Calculated properties

Formula & Theory & C-H distance in the transition state (breaking bond) [Å] & Magnitude of the transition state's imaginary frequency (rigid slab) [cm-1] & Net Bader charge on the adsorbate in the transition state [e] & Zero-point correction to the forward barrier [eV] \\
\hline
the reaction CH3CHCHCH2* → CH2CHCHCH2* + H* on Ir(100) & rev-vdW-DF2 & 1.40 & 755 & -0.01 & -0.13 \\